First-principles data

Within r²SCAN+rVV10, AlN$_4$Sc$_2$Y in Cmmm is found to have a calculated largest energy gap near the Fermi level of 0.549 eV and a calculated electronic gap between occupied and empty levels of 0.549 eV.